Simulation summary

Compound  Space group  Theory  ΔEf [eV/atom]
Y3Rh2Sn  P4/mmm  r2SCAN meta-GGA  -0.8